HSE06 (relaxed in HSE06) + transition-state theory with r2SCAN prefactors gives an O vacancy in amorphous In-Zn oxide (In:Zn = 1:2) (156-atom sample no. 5) (remark: a learned potential made the glass; not checked against measurements; corrected for the glass's own relaxation) an activation energy of the defect's diffusivity (charge +2, 100 to 400 °C) of 1.47 eV and a log10 of the diffusivity's Arrhenius prefactor in cm²/s (charge +2, 100 to 400 °C) of 0.1.

HSE06 + transition-state theory with r2SCAN prefactors predicts that interstitial H in a non-crystalline In-Ga-Zn mixed oxide (In:Ga:Zn = 1:1:2 by moles of metal) (N = 162 atoms, sample 3) (remark: a learned potential made the glass; the activation energy is too high, to judge by measurements) has an activation energy of the defect's diffusivity (charge +1, 100 to 400 °C) of 0.92 eV and a log10 of the diffusivity's Arrhenius prefactor in cm²/s (charge +1, 100 to 400 °C) of -1.8.

HSE06 (relaxed in HSE06) + transition-state theory with r2SCAN prefactors predicts that amorphous indium titanium oxide (In:Ti = 5:1 in atomic ratio) with interstitial hydrogen (N = 155 atoms, sample 2) (remark: a learned potential made the glass; the activation energy is too high, to judge by measurements on In-Ga-Zn oxides) has an activation energy of the defect's diffusivity (charge +1, 100 to 400 °C) of 1.54 eV and a log10 of the diffusivity's Arrhenius prefactor in cm²/s (charge +1, 100 to 400 °C) of -0.3.

r2SCAN + transition-state theory gives amorphous tin zinc oxide (Sn:Zn = 1:2 in atomic ratio) with interstitial hydrogen (N = 154 atoms, sample 6) (remark: a learned potential made the glass; the activation energy is too high, to judge by measurements on In-Ga-Zn oxides) an activation energy of the defect's diffusivity (charge +1, 100 to 400 °C) of 1.07 eV and a log10 of the diffusivity's Arrhenius prefactor in cm²/s (charge +1, 100 to 400 °C) of -1.3.

HISS + transition-state theory with r2SCAN prefactors gives V_O in a-In-Ga-O (In:Ga = 1:2) (N = 180 atoms, sample 4) (remark: a learned potential made the glass; not checked against measurements; corrected for the glass's own relaxation) an activation energy of the defect's diffusivity (charge +2, 100 to 400 °C) of 1.69 eV and a log10 of the diffusivity's Arrhenius prefactor in cm²/s (charge +2, 100 to 400 °C) of -1.3.

DD-PBE0 + transition-state theory with r2SCAN prefactors predicts that interstitial H in a non-crystalline In-Sn-Zn mixed oxide (In:Sn:Zn = 4:1:1 by moles of metal) (mean across samples) (remark: a learned potential made the glass; the activation energy is too high, to judge by measurements on In-Ga-Zn oxides) has an activation energy of the defect's diffusivity (charge +1, 100 to 400 °C) of 1.21 eV.

r2SCAN + transition-state theory gives H_i in a-InGaSnZnO (In:Ga:Sn:Zn = 2:1:1:2) (N = 145 atoms, sample 6) (remark: a learned potential made the glass; the activation energy is too high, to judge by measurements on In-Ga-Zn oxides) an activation energy of the defect's diffusivity (charge +1, 100 to 400 °C) of 1.49 eV and a log10 of the diffusivity's Arrhenius prefactor in cm²/s (charge +1, 100 to 400 °C) of -0.6.